First-principles data

HSE run on α-Al2O3, complex formed by a Cl substitutional on O and a Cl substitutional on O (Cl_O–Cl_O), charge-state-specific ground-state geometry (remark: not checked against measurements) finished: ΔE^f (q = 0, hydrostatic, ΔV/V0 = -1.5%) = 773 meV, ΔE^f (q = 0, hydrostatic, ΔV/V0 = +1.5%) = -766 meV, formation energy at -2% (001) biaxial strain relative to the unstrained crystal, q = 0 = 1769 meV, formation energy at +2% (001) biaxial strain relative to the unstrained crystal, q = 0 = -1781 meV, ΔE_form (-1% strain, uniaxial stress ∥ [100], q = 0, most stable orientation) = 284 meV, ΔE_form (+1% strain, uniaxial stress ∥ [100], q = 0, most stable orientation) = -338 meV